Computed values

## Hf(NH2)Cp2 adsorbed on Hf/N-terminated HfN(100)
rev-vdW-DF2 results
intramolecular Hf–H bond length of the adsorbed species: 2.10 Å
intramolecular C–H bond length of the adsorbed species: 1.17 Å
intramolecular Hf–N bond length of the adsorbed species: 2.25 Å